Computed values

Au6In2Bi (space group C2/m, No. 12) / DFT (LDA) (remark: doubtful: it includes the strain energy of another functional's geometry) / formation energy -0.02 eV/atom
monoclinic BaBiO3 (space group C2/m, No. 12), +5.4% [010]/[100] shear strain / BLYP / density of states within about 0.2 eV of the Fermi level 0.142 states/eV per atom / energy relative to the unstrained cell 6.091 meV/atom / shear stress 1.941 GPa
V3S5Se (space group P3m1, No. 156) / r2SCAN+D3(BJ) / volume 17.7 Å³/atom
B2Al3As4Sb (space group Imm2) / DFT-r2SCAN / shear modulus (Hill average) 55.10 GPa / Young's modulus (Hill average) 136.3 GPa / Poisson's ratio (Hill average) 0.237 / Vickers hardness (empirical estimate) 8.320 GPa / longitudinal speed of sound in a polycrystal 6.083 km/s
LiNa2VSe4 (space group I-42m) / rSCAN (remark: doubtful: it includes the strain energy of another functional's geometry) / formation energy -1.02 eV/atom
Co2Pt6Ni (space group Fmmm, No. 69) / DFT-PBEsol / volume 13.6 Å³/atom
Mg2Al (space group Cmcm, No. 63) / DFT-PBEsol / bulk modulus 48 GPa
Ta2GaC MAX phase, +2% biaxial (0001) strain at constant perpendicular cell length / DFT (LDA) / density of states within about 0.2 eV of the Fermi level 0.429 states/eV per atom